Calculated properties

At the LDA level, cubic SnLi4Sc (F-43m) (remark: doubtful: it includes the strain energy of another functional's geometry) shows a formation energy of -0.16 eV/atom. At the DD-PBE0 level, rhombohedral LaFCl2 (R3m) shows a calculated band gap of 7.24 eV. According to LMBJ, orthorhombic FeMgLiO3 (Imm2) (uniaxial [001] strain of -0.75%) has a largest spin moment on one atom of 4.089 μB. At the PET-MAD-S 1.6 (machine-learned potential) level, Pb3BeS4 (P4/mmm) shows a shear modulus (Hill average) of 13.73 GPa, a Young's modulus (Hill average) of 36.05 GPa, an elastic constant C11 of 79.09 GPa, an elastic constant C12 of 43.42 GPa, an elastic constant C13 of 13.18 GPa and an elastic constant C33 of 33.16 GPa.